Simulation summary

Q: What does HSE give for trigonal sodium thallium strontium chloride NaTlSrCl$_6$ [P-31c]?
A: The theoretical smallest valence-to-conduction band separation at the same k-point is 3.58 eV, the theoretical band gap including spin-orbit coupling is 3.59 eV and the theoretical minimum direct band gap with spin-orbit coupling is 3.59 eV.

Task: estimate the r²SCAN result for tetragonal CaZnPF [P4/nmm].
Answer: energy separation ΔE to the next valence band 0.00 eV

Task: estimate the r2SCAN+rVV10 result for orthorhombic rubidium copper protactinium selenide RbCuPaSe$_3$ [Cmcm].
Answer: Bader partial charge averaged over Rb sites 0.81 e, Bader partial charge averaged over Cu sites 0.32 e, Bader partial charge averaged over Pa sites 2.07 e and Bader partial charge averaged over Se sites -1.07 e

Q: What does r2SCAN+rVV10 give for rhombohedral potassium beryllium scandium chloride KBe$_2$ScCl$_8$ [R-3]?
A: The V/N is 22.6 Å3/atom.

Task: estimate the r2SCAN+U result for tetragonal rubidium iron fluoride Rb$_2$FeF$_5$ [P4/mmm].
Answer: E$_{form}$ -2.90 eV per atom

Q: What does r2SCAN+rVV10 give for Tl2CdNpCl8 [P2/m]?
A: The magnetization is 0.094 T.

Q: What does r2SCAN+rVV10 give for monoclinic barium gallium antimonide Ba$_3$Ga$_2$Sb$_4$ [C2/c]?
A: The NN Ga–Sb separation is 2.68 Å and the NN Ba–Sb separation is 3.42 Å.

Q: What does r2SCAN+rVV10 give for tetragonal Tl$_4$PoSe$_5$ [I4/m]?
A: The CIELAB lightness L* is 84, the a* is -2, the color parameter b* is 6 and the chroma C* is 7.

Q: What does r²SCAN give for rhombohedral thallium manganese chromium selenide Tl$_3$MnCr$_3$Se$_8$ [R-3m]?
A: The E$_{form}$ is -0.71 eV per atom.

Task: estimate the r²SCAN result for tetragonal manganese cobalt indium nitride Mn$_2$CoInN [P4/mmm].
Answer: elastic shear modulus 69.4 GPa, Young's modulus 176 GPa, ν 0.27, mass per unit volume 7.72 g/cm³, K 125 GPa and universal anisotropy index A^U 0.02

Q: What does r2SCAN+U give for cubic strontium iron titanium oxide Sr$_2$FeTiO$_6$ [Fm-3m]?
A: The interband ε$_2$ at 0.5 eV is 19, the interband ε$_2$ at 0.75 eV is 12, the interband ε$_2$ at 1 eV is 1.6, the interband ε$_2$ at 1.25 eV is 1.3, the interband ε$_2$ at 1.5 eV is 1.3 and the interband ε$_2$ at 2 eV is 0.78.

Task: estimate the r²SCAN result for cubic Mn-Co-Ir-Sn compound MnCoIrSn [F-43m].
Answer: unscreened Drude plasma energy 4.90 eV, lowest plasmon excitation energy 14.29 eV, fraction of incident sunlight absorbed by an opaque specimen 52 %, visible light transmittance of a 10 nm film 27 % and absorptive part ε$_2$ of the interband dielectric function averaged from 800 to 2500 nm 10